Within r²SCAN+rVV10//rev-vdW-DF2, the reaction IrO(acac)* → IrO* + acac* on Ir(111) (acac: acetylacetonate) (remark: this method puts whole depositions too far uphill) is found to have a surface reaction energy ΔE, each adsorbate in its own cell of -0.61 eV.
the aqueous cleavage of the Sn-O bond of Sn(OH)3-OSn(OH)2CH3 (a cluster model of a tin-oxo resist) by H2O2 (keeping its O-O bond) (microsolvated by 3 extra waters, 1 mol/L etchant, metal binds the entering ligand first) was studied in ωB97M-V/C-PCM//B3LYP-D4 (remark: this method missed its lab check; the change with temperature is unreliable; rough, as its top isn't a saddle; the metal has fewer neighbors than in many solids, so may react far more easily than its film; the metal may hold too few waters; ωB97M-V's barriers on metals are below measured ones; forms with a further bridge, which can be much lower, were left out), where its lg(k/s⁻¹) per bond from Eyring theory at 80 °C and c(etchant) = 1 mol/L equals 2.4.
Within r2SCAN, slip by [100] on (001) in CoSi2 (Fm-3m) (between atomic planes 1.30 Å apart, under 2% tensile biaxial strain in the plane) (remark: not checked against measurements) is found to have an unstable stacking fault energy γ_usf with relaxation only normal to the slip plane of 1954 mJ/m², a u_max/u_slip on the γ-line, with relaxation only perpendicular to the slip plane of 0.25 and a peak restoring shear stress from the GSFE curve, normal-only relaxation of 22.20 GPa.
Within r²SCAN+rVV10, a C atom (in C6H15O3Si; bonded to 3 H and C; one of 3 alike) of reacted Si(OEt)4 (split into C6H15O3Si (on Al and Ru) and C2H5O (on Al and Ru)) on bare, unpassivated (110) RuAl (surface coverage 1.00 nm⁻²) (remark: other products may be lower) is found to have a shortest C–H bond of 1.09 angstrom, a largest bonded C–H distance of 1.11 angstrom, a d(C–C) of 1.51 angstrom and a height relative to the topmost heavy atom of the surface before adsorption of 3.3 angstrom.
Within r²SCAN+rVV10, Y,Nb co-doped antipolar orthorhombic Pbca ZrO2 with 3.12% Y and 3.12% Nb on the cation sites (unstressed, disorder represented by a single Zr30YNbO64 quasirandom cell) is found to have a V per cation of 33.70 Å^3.
Within r²SCAN+rVV10, (0001)-oriented wurtzite-type GaN between B-terminated TiB2(0001) electrodes at zero bias (monodomain film of 8 cation layers, abrupt interfaces, TiB2 in the AlB2 structure strained to match it, layer 1 at the tail of the polarization vector) (remark: not checked against measurements; the electrode is strained by up to 5.2%) is found to have a PDOS of cation plane 7 at the Fermi level of 0.0043 per eV per cation and a PDOS of cation plane 8 at the Fermi level of 0.018 per eV per cation.
Within transition-state theory with Eckart tunneling on r²SCAN-D4//ωB97X-D3(BJ), the gas-phase reaction Hf(CH3O)3Cp + C6H5OH → Hf(OC6H5)(CH3O)3 + CpH (second reactant: a molecular model of a phenolic hydroxyl; surface modeled: an oxidised carbon mask, or a resist) (remark: not checked against measurements; part of the path wasn't followed, so the barrier may be higher) is found to have a common logarithm of the high-pressure limiting rate coefficient in cm³ molecule⁻¹ s⁻¹ at 100 °C of -20.7, a common logarithm of the high-pressure limiting rate coefficient in cm³ molecule⁻¹ s⁻¹ at 200 °C of -19.8, a common logarithm of the high-pressure limiting rate coefficient in cm³ molecule⁻¹ s⁻¹ at 300 °C of -19.2 and a common logarithm of the high-pressure limiting rate coefficient in cm³ molecule⁻¹ s⁻¹ at 400 °C of -18.7.
Cl atom elimination from CF2ClI upon gas-phase electron capture to leave the CF2I⁻ anion was studied in ωB97M-V//ωB97X-D3(BJ) (remark: not checked against measurements), where its thermodynamic threshold (T = 0 K) equals 0.88 eV.
Within rev-vdW-DF2, atomic Al on the Al-terminated Ni2Al3(10-11) surface (lateral cell area: 1.21 nm²) (remark: the program warned about an electronic state) is found to have a work function at a coverage of 6.6 per nm² of 4.28 eV, a mean Bader partial charge summed over each adsorbate, at 6.6 adsorbates per square nanometer of 0.00 e, a work function at a coverage of 8.3 per nm² of 4.35 eV, a mean Bader partial charge summed over each adsorbate, at 8.3 adsorbates per square nanometer of -0.01 e, a work function at a coverage of 10.8 per nm² of 4.43 eV and a mean Bader partial charge summed over each adsorbate, at 10.8 adsorbates per square nanometer of 0.02 e.
the bond-breaking step MoO2F* → MoO2* + F* on silicon-precovered molybdenum (110), 16.9 Si nm⁻² (lateral cell area: 1.12 nm²) was studied in rev-vdW-DF2 (remark: this method missed its lab check on clean surfaces' barriers; the barrier may be too high, as the path starts above the reactants' lowest state), where its activation barrier for the back reaction starting from separately adsorbed products equals 1.20 eV and its TS energy shift, covered minus clean surface, gas-referenced equals 2.15 eV.
Within PBEsol, the band of the O-H stretch of OH bonded to Hf and Si (one mode per cell) at the reacting site before the step Hf-O-H* + SiCl4 → Hf-O-SiCl3* + HCl (earlier: HfCl4 binds at O-H and loses Cl as HCl, then H2O replaces the grafted group's Cl with OH, releasing HCl (three times)) on α-cristobalite SiO2(101) with 4.9 single silanols per nm² (1.6 nm² cell) (remark: such values missed their lab check in r2SCAN+rVV10) is found to have a vibrational frequency in the harmonic approximation of 3541 cm^-1.
Within r²SCAN+rVV10//rev-vdW-DF2, Ti(CH3)2Cp2 adsorbed on Si-terminated C49-TiSi2(021) (axes a < c < b) (remark: the same calculation in rev-vdW-DF2 missed its lab check) is found to have an adsorption energy ΔE_ads (exothermic negative) of -1.41 eV and a formation energy relative to Ti(s), CH4(g) and H2(g) of 11.33 eV.
free-standing wz-GaN(0001) (bulk space group P6_3mc, thickness of 4 cation layers) (bare, faces named by its polarization as cut) was studied in r²SCAN+rVV10 (remark: this method missed its lab check; the film left that phase as it relaxed, and what it became depends on the search), where its cation layer 1–2 spacing change vs. bulk (layer 1 at the positive polar face) equals -5.8 %, its cation layer 2–3 spacing change vs. bulk (layer 1 at the positive polar face) equals -2.1 % and its cation layer 3–4 spacing change vs. bulk (layer 1 at the positive polar face) equals -5.7 %.
Within r2SCAN, a V_{Si}-V_{O} pair in zircon-type ZrSiO4 (charge -2, atom: Zr with 7 O at 1.97 to 2.31 Å, 2.4 Å from the defect) is found to have a ground-state q_Bader(Zr) of 2.68 e and a Zr Bader charge variation ΔQ with respect to the perfect lattice of -0.07 e.
Within HSE06, H_{i} in wurtzite CdS is found to have a shortest H–S separation, defect charge +1 of 1.34 angstrom.
wurtzite-type GaN doped with magnesium on 8.33% of the cation sites and oxygen on 8.33% of the anion sites (fully relaxed, single Ga44Mg4N44O4 SQS, single domain) was studied in r2SCAN (remark: the same calculation in r2SCAN+rVV10 missed its lab check), where its 33 component of the piezoelectric strain tensor d equals 3.1 pm/V, its 31 component of the piezoelectric strain tensor d equals -1.6 pm/V, its 15 component of the piezoelectric strain tensor d equals -3.3 pm/V and its effective thin-film piezoelectric constant d33,f, clamped in plane, along c equals 2.25 pm/V.
Mg_Cu at the (111) intrinsic stacking fault in Cu (Fm-3m, No. 225) was studied in RPBE on r²SCAN geometries (remark: not checked against measurements), where its segregation energy at the site closest to the fault plane (negative = bound) equals -0.036 eV.
Within RPBE-D3//r²SCAN+rVV10, GaMe3 adsorbed on bare β-Ga2O3(010) (coverage 0.73 per nm², intact) (remark: not checked against measurements; the surface is metastable, as it has a lower form; at best metastable, as a reacted form is lower in r2SCAN+rVV10) is found to have an adsorbate binding energy Eb (more negative = stronger binding) of -0.87 eV.
the ligand redistribution WF6(g) + SiH2Cl2(g) → WClF5(g) + SiH2ClF(g) was studied in ωB97X-D3(BJ), where its distance between the W and F atoms of the reacting bond in the first reactant equals 1.84 angstrom, its Mayer bond order of the first reactant's reacting tungsten–fluorine bond equals 1.09, its Hirshfeld atomic charge on tungsten in reactant 1 equals 0.99 e, its length of the reacting Si–Cl bond in the second reactant equals 2.04 angstrom, its BO_Mayer(Si–Cl) of the reacting bond in reactant 2 equals 1.18 and its Si Hirshfeld charge (reactant 2) equals 0.35 e.
Within LAK on r²SCAN geometries, an In atom (neighbours O at 2.14, 2.18, 2.19, 2.22, 2.24 and 2.38 Å; nearest metal Zn at 3.00 Å; 4.98 Å from the defect) at an O vacancy (charge +1; the missing O was bonded to 2 In and 1 Ga; nearest metals In at 1.5 Å, Ga at 2.6 Å, In at 2.7 Å, Zn at 3.2 Å and In at 4.7 Å) in amorphous In-Ga-Zn oxide (In:Ga:Zn = 4:1:1) (remark: not checked against measurements; a learned potential made the glass; the isotropic part lacks core polarization; this form is never the stable one in HSE06) is found to have a ¹¹⁵In Fermi contact hyperfine coupling of 51.1 MHz, a ¹¹⁵In hyperfine interaction along the principal axis of weakest coupling of 48.7 MHz, an A_mid(¹¹⁵In) (hyperfine principal value of intermediate magnitude) of 48.9 MHz and a largest-magnitude eigenvalue of the In-115 hyperfine matrix of 55.8 MHz.
Al-doped 3C-SiC (F-43m, 7.6×10²⁰ cm⁻³, 1.56% of C sites substituted) (neutral dopants on a regular lattice, r2SCAN cell of the dopant-free crystal, SOC off) was studied in LAK on r²SCAN geometries (remark: not checked against measurements), where its calculated Δ(EC − EV) on doping for the host-like band edges equals 0.106 eV.
the gas-phase dissociative electron attachment e⁻ + Ta(tBu)F4 → Ta(tBu)F3⁻ + F was studied in r²SCAN-D4//ωB97X-D3(BJ) (remark: not checked against measurements), where its thermodynamic threshold (T = 0 K) equals 5.27 eV.
atomic Al adsorbed on Al-terminated Al3Ta(110) was studied in rev-vdW-DF2, where its shortest Al-Al bond length at the adsorbate/surface interface equals 2.67 angstrom.
Within HSE06 on r²SCAN+rVV10 geometries, rutile-structured TiO2 ((001) film, in-plane strain 25% of that for full clamping to MoO2, space group I212121) (remark: not checked against measurements; its symmetry isn't settled) is found to have a calculated E_gap of 3.4 eV.